DFT results

When Mo13PdS26 (space group R3, no. 146) is calculated with HSE06+D3, the volume is 16.9 A^3/atom.
We ran r²SCAN+U on CeF6LiTl2 (space group Fm-3m, no. 225) and found that its volume is 16.4 A^3/atom.